Simulation summary

Task: estimate the PET-OMAD-S (machine-learned potential) result for ZrCdAg2 [I-4m2, no. 119].
Answer: formation energy from the elements -0.08 eV per atom

Q: What does SevenNet-l3i5 (machine-learned potential) give for AgIn3As2Se2 [P-4m2, no. 115]?
A: The formation energy from the elements is -0.34 eV per atom.

Q: What does DFT (PBEsol) give for PbMg3TeSSe2 [Cm]?
A: The formation energy from the elements is -0.91 eV per atom.

Task: estimate the r2SCAN meta-GGA result for YZrSb2 [R-3m].
Answer: formation energy from the elements -1.06 eV per atom

Q: What does MACE-MPA-0 (machine-learned potential) give for Zr2PdNiCu2In2 [P-4m2, no. 115]?
A: The formation energy from the elements is -0.40 eV per atom.

Q: What does HSE06 hybrid DFT give for Ca3Nb2O8 [C2/m, no. 12]?
A: The formation energy from the elements is -2.96 eV per atom.

Q: What does DFT (PBEsol) give for Cd2InSbO6 [R3, no. 146]?
A: The formation energy from the elements is -1.39 eV per atom.

Task: estimate the r2SCAN meta-GGA result for TaNbWSi6 [Fmm2, no. 42].
Answer: formation energy from the elements -0.37 eV per atom